Calculated properties

[r²SCAN+rVV10] C14H15ClO2S (P-1): density-of-states mass of conduction electrons = 4.0 m0, effective density of states in the conduction band at room temperature = 2e+20 per cm³, E_CB2 − E_CB1 = 0.08 eV, mh* = 18 m0, hole DOS mass mdh = 9.0 m0, effective density of states in the valence band at room temperature = 6.7e+20 per cm³